formula & case & functional & remark & energy change on moving the solute from a substitutional site in bulk Mo to the most stable segregation site [eV] \\
\hline
P at the Σ5 (310)/[001] symmetric tilt GB in body-centred cubic Mo & solute concentration at the boundary of 1 atom/0.78 nm² & RPBE & the same calculation in r2SCAN missed its lab check & -1.56 \\